Simulation summary

Compound  Symmetry  Functional  Result
SbOF3  Immm  r²SCAN+rVV10  exfoliation energy 25.8 meV/Å²; exfoliation energy 79 meV/atom; layer ionisation energy 9.72 eV
Hf2AsSe2  R-3m  r²SCAN+rVV10  exfoliation energy 21.2 meV/Å²; exfoliation energy 52 meV/atom; layer states at Fermi level 0.27 per eV per atom; layer work function 5.00 eV; layer thickness between outermost nuclei 6.28 Å
TlBr2F  C2/m  r²SCAN+rVV10  exfoliation energy 8.6 meV/Å²; exfoliation energy 40 meV/atom; exfoliation energy from a better stacking 9.5 meV/Å²
Re2KO4F7  P2/c  r²SCAN+rVV10  exfoliation energy 18.8 meV/Å²; exfoliation energy 36 meV/atom; layer ionisation energy 9.34 eV
Bi3PoCl7  P3m1  r²SCAN+rVV10  exfoliation energy 10.3 meV/Å²; exfoliation energy 54 meV/atom; exfoliation energy from a better stacking 11.6 meV/Å²; layer step in vacuum level 0.65 eV
bismuth magnesium sulfide Bi2MgS4  R-3m  r²SCAN+rVV10  exfoliation energy 17.2 meV/Å²; exfoliation energy 33 meV/atom; layer ionisation energy 6.43 eV
BaSrRhZn intermetallic  R3m  r²SCAN+rVV10  exfoliation energy 36.9 meV/Å²; exfoliation energy 152 meV/atom; layer states at Fermi level 0.65 per eV per atom; layer step in vacuum level 0.01 eV; layer net moment 0.32 μB per formula unit
strontium gold fluoride SrAu2F12  P-4m2  r²SCAN+rVV10  exfoliation energy 8.6 meV/Å²; exfoliation energy 21 meV/atom; exfoliation energy without relaxing the layer 10.6 meV/Å²; layer ionisation energy 10.44 eV
strontium palladium phosphide Sr5PdP  P21/m  r²SCAN+rVV10  exfoliation energy 45.9 meV/Å²; exfoliation energy 254 meV/atom; layer states at Fermi level 0.47 per eV per atom; layer work function 2.94 eV; layer thickness between outermost nuclei 4.84 Å
indium telluride InTe  R3m  r²SCAN+rVV10  exfoliation energy 14.6 meV/Å²; exfoliation energy 59 meV/atom; layer ionisation energy 5.70 eV
Pu3I7Cl  P3m1  r²SCAN+rVV10  exfoliation energy 10.6 meV/Å²; exfoliation energy 66 meV/atom; layer work function 4.69 eV; layer net moment 16 μB per formula unit
La2PbAt2  P-3m1  r²SCAN+rVV10  exfoliation energy 12.9 meV/Å²; exfoliation energy 49 meV/atom; exfoliation energy from a better stacking 13.3 meV/Å²
BiGaO3  R-3  r²SCAN+rVV10  exfoliation energy 19.6 meV/Å²; exfoliation energy 45 meV/atom; layer ionisation energy 4.96 eV
tantalum rhodium sulfide Ta2RhS6  C2/m  r²SCAN+rVV10  exfoliation energy 22.9 meV/Å²; exfoliation energy 74 meV/atom; layer states at Fermi level 0.21 per eV per atom; layer work function 6.14 eV; layer thickness between outermost nuclei 3.65 Å
Sn2Sb2Te5  P-3m1  r²SCAN+rVV10  exfoliation energy 19.6 meV/Å²; exfoliation energy 35 meV/atom; layer ionisation energy 4.91 eV
Ba8Pt3Au intermetallic  R-3m  r²SCAN+rVV10  exfoliation energy 31.3 meV/Å²; exfoliation energy 191 meV/atom; layer states at Fermi level 0.91 per eV per atom; layer work function 2.67 eV; layer net moment 1.04 μB per formula unit
nickel platinum selenide NiPtSe4  P2/m  r²SCAN+rVV10  exfoliation energy 25.6 meV/Å²; exfoliation energy 99 meV/atom; layer ionisation energy 5.56 eV
NiSCl  Pmmn  r²SCAN+rVV10  exfoliation energy 18.5 meV/Å²; exfoliation energy 48 meV/atom; layer states at Fermi level 0.39 per eV per atom; layer work function 6.06 eV; layer thickness between outermost nuclei 4.92 Å
RaB2H6  R3m  r²SCAN+rVV10  exfoliation energy 15.8 meV/Å²; exfoliation energy 39 meV/atom; layer ionisation energy 6.45 eV; layer electron affinity 1.73 eV
CuCa2O2Br2  I4/mmm  r²SCAN+rVV10  exfoliation energy 17.8 meV/Å²; exfoliation energy 38 meV/atom; layer ionisation energy 5.90 eV; layer electron affinity 5.19 eV
SrAs2O4  C2  r²SCAN+rVV10  exfoliation energy 12.9 meV/Å²; exfoliation energy 26 meV/atom; exfoliation energy from a better stacking 13.3 meV/Å²; layer ionisation energy 6.22 eV
Li2TcBr6  R-3  r²SCAN+rVV10  exfoliation energy 13.1 meV/Å²; exfoliation energy 54 meV/atom; layer ionisation energy 7.34 eV; layer electron affinity 5.34 eV
C14H16CuN2O6  P21/c  r²SCAN+rVV10  exfoliation energy 21.5 meV/Å²; exfoliation energy 33 meV/atom; exfoliation energy without relaxing the layer 27.8 meV/Å²; layer ionisation energy 4.94 eV
C6H8AgBrN2  P21/c  r²SCAN+rVV10  exfoliation energy 19.3 meV/Å²; exfoliation energy 33 meV/atom; exfoliation energy without relaxing the layer 24.0 meV/Å²; layer ionisation energy 5.08 eV; layer electron affinity 1.99 eV